DFT results

[r2SCAN] amorphous form of InGaZnO₄, Ga atom (bonded to 4 O; to 6 O without the defect; 2.35 Å from the defect) at an O vacancy holding one H (charge +1; as H on metal; the missing O was bonded to 3 In and 1 Ga; nearest metals In at 1.9 Å, In at 2.1 Å, Ga at 2.4 Å, In at 2.4 Å and Ga at 3.3 Å) (remark: such values missed their lab check; a learned potential made the glass; includes a lasting rearrangement of the glass): quadrupole interaction constant C_Q of the ⁷¹Ga nucleus = -15.9 MHz, quadrupolar asymmetry = 0.73